Crystal; Case; Method; Remark; Energy to remove a neutral Hf atom to infinity without relaxation [eV]
reconstructed bare monoclinic HfO2(001) with O then replaced by 2 F at 0.9 per nm²; recoil ejection of Hf from the surface, Hf kicked along the outward surface normal, bonded by 5 Hf-O and 1 Hf-F bonds, 1.20 Å beneath the topmost atom, 1.06 nm² supercell, T = 0 K; r2SCAN meta-GGA; not checked against measurements; 24.80